Simulation summary

Calculations on BeCd3S4 (I-42m) with rSCAN yield a theoretical VBM–CBM gap of 2.1 eV. Calculations on Rb3NbSeTe3 (R3m) with TASK yield a conduction-band effective mass of 1.35 mₑ. With PET-OMat-S (machine-learned potential), we obtain for V5Co (Cmmm) (+1.5% biaxial strain in the (001) plane) a strain energy E_s of 3.585 meV atom⁻¹ and an average in-plane normal stress (+ tensile, − compressive) of 2.901 GPa. With GAM, we obtain for Ti7In (Cmmm) (under an applied pressure of 3 GPa) a mean atomic volume of 17 Å^3/atom. With HSE06 hybrid DFT, we obtain for TlYbBr3 (Pm-3m) (on the lattice of CsYbBr3) a Poisson's ratio (Voigt–Reuss–Hill average) of 0.279, a longitudinal sound speed in the polycrystalline material of 2.471 km/s, an isotropic aggregate V_S of 1.367 km/s and a Debye characteristic temperature from elastic data of 136.2 K. With HSE06 hybrid DFT, we obtain for Ti4MoWSe2Te10 (Cm) (-3% uniaxial strain parallel to [010]) an electronic DOS in a window of about ±0.4 eV centered on the Fermi energy of 0.486 states/eV per atom. With HSE03, we obtain for TiMnIrRu (P42/mmc) a magnetization M of 1.0 Bohr magnetons per atom. With GGA-PBEsol, we obtain for KMgBiBr6 (P312) (at 3 GPa) a mean atomic volume of 30 Å^3/atom.